Calculated properties

With r2SCAN, we obtain for the (110) facet of Al2N4SnZn (P-42m) a surface energy σ of 2.09 J m-2. With r2SCAN, we obtain for the (33-1) facet of LuBO3 (lutetium borate) (C2/c) a surface energy σ of 0.83 J m-2. With r2SCAN, we obtain for the (100) surface of ScSbS3 (Pna21) a surface energy σ of 0.43 J m-2. Calculations on the (10-11) facet of AgBa3HgSb3 (P-6) with r2SCAN yield a surface energy σ of 0.54 J m-2. Calculations on the (114) facet of Au2BaGa2 (I4/mmm) with r²SCAN+rVV10 yield a surface energy σ of 0.95 J m-2. With r²SCAN+rVV10, we obtain for the (31-3) facet of AgNaSe2 (C2/m) a surface energy σ of 0.36 J m-2. Calculations on the (110) facet of Bi4In2LaY (Pm) with r²SCAN+rVV10 yield a surface energy σ of 0.72 J m-2. With r2SCAN, we obtain for the (01-12) surface of Sc4Hf2Tc3Al3 (P-3m1) a surface energy σ of 1.92 J m-2. With r2SCAN, we obtain for the (021) facet of BaPd4Sb3 (Cmcm) (remark: perhaps lowered by a distortion) a surface energy σ of 0.57 J m-2. Calculations on the (01-11) surface of LuPt2Ga2 (P-3m1) with r2SCAN yield a surface energy σ of 1.08 J m-2. Calculations on the (100) facet of Ba2FO4RbTi (I4/mcm) with r2SCAN yield a surface energy σ of 0.69 J m-2. Calculations on the (103) surface of SrNi2P2 (I4/mmm) (no spin) with r2SCAN yield a surface energy σ of 0.76 J m-2. Calculations on the (-111) surface of Na3BiSb2Se6 (P-1) with r2SCAN yield a surface energy σ of 0.28 J m-2. With r2SCAN, we obtain for the (10-1) facet of Hf2N3Nb3O9Ti (P2_1) a surface energy σ of 1.34 J m-2. With r2SCAN, we obtain for the (331) facet of half-Heusler FeSbTi a surface energy σ of 1.61 J m-2. Calculations on the (101) facet of Cu2Ga8La (I4/mmm) with r2SCAN yield a surface energy σ of 0.93 J m-2. With r²SCAN+rVV10, we obtain for the (010) facet of AsIn4P3 (Pmn2_1) a surface energy σ of 0.70 J m-2. Calculations on the (10-11) surface of K2BaMo2O8 (R3m) (another cut) with r²SCAN+rVV10 yield a surface energy σ of 0.54 J m-2. With r²SCAN+rVV10, we obtain for the (100) facet of HgS4SnZn (I-4) a surface energy σ of 0.46 J m-2. Calculations on the (001) facet of Bi2InLa (P2_1/m) with r2SCAN yield a surface energy σ of 0.64 J m-2. With r²SCAN+rVV10, we obtain for the (021) facet of Ba16CuGa4N16Zn3 (Pmmm) a surface energy σ of 0.77 J m-2. With r2SCAN, we obtain for the (021) facet of MgO6Pt3 (Cmmm) a surface energy σ of 1.36 J m-2. Calculations on the (102) facet of Mg2Si2Sr (I4/mmm) with r2SCAN yield a surface energy σ of 0.84 J m-2. With PBEsol, we obtain for the (10-10) facet of TaC (tantalum monocarbide) (P6_3/mmc) a surface energy σ of 2.73 J m-2. Measurements on TaC (phase not stated) find a mean surface energy of 1.29 J/m² (1373 K). Calculations on the (100) facet of O8TlV3 (P2_1/m) with r2SCAN yield a surface energy σ of 0.10 J m-2. Calculations on the (01-11) facet of Ru3ScTi2 (P-3m1) with r2SCAN yield a surface energy σ of 2.63 J m-2. With r2SCAN, we obtain for the (001) surface of GaAl2P3 (Amm2) (remark: may be polar) a surface energy σ of 1.00 J m-2. Calculations on the (116) surface of MgCu2Si2 (I4/mmm) with PBEsol yield a surface energy σ of 1.21 J m-2. Calculations on the (011) facet of La3Li4Pt4 (Immm) with r2SCAN yield a surface energy σ of 0.82 J m-2. With r2SCAN, we obtain for the (001) facet of Ag3Au4Pd5 (Pmm2) a surface energy σ of 1.35 J m-2. With r2SCAN, we obtain for the (110) facet of Cu4Zr5 (I4/mmm) a surface energy σ of 1.72 J m-2. With r2SCAN, we obtain for the (101) facet of Co2SeSnTi2 (P-4m2) (without spin polarization) (remark: may be polar) a surface energy σ of 1.78 J m-2.